Calculations on In on Sn's site next to In on Sn's site in rutile SnO2 (P42/mnm) (charge -1, spin 1/2, about Cs symmetry, nucleus: Sn with 6 O at 2.01 to 2.12 Å, 2.12 Å from the atom with the most spin) with HSE06 (remark: the isotropic part lacks core polarization) yield a smallest-magnitude principal value of the ¹¹⁹Sn hyperfine tensor of 131 MHz, an intermediate-magnitude principal value of the ¹¹⁹Sn hyperfine tensor of 138 MHz and a largest-magnitude principal value of the ¹¹⁹Sn hyperfine tensor of 154 MHz.